| Compound | Symmetry | System | Theory | Remark | Result |
|---|---|---|---|---|---|
| C54 RuAl<sub>2</sub> | - | - | optB88-vdW | - | formation energy from the elements -0.69 eV per atom |
| RbHSe | P2<sub>1</sub>/m, no. 11 | - | PBE0 | - | mean atomic volume 30.1 Å3/atom |
| V<sub>2</sub>Au<sub>3</sub> | I4/mmm, no. 139 | same cell size and shape as Nb<sub>2</sub>Au<sub>3</sub> | DFT-PBEsol | - | electronic DOS in a window of about ±0.2 eV centered on the Fermi energy 1.114 states/eV per atom |
| TiVMo<sub>2</sub>O<sub>6</sub> | R3, no. 146 | - | DFT-r2SCAN | doubtful | magnetic moment per atom 0.31 Bohr magnetons per atom |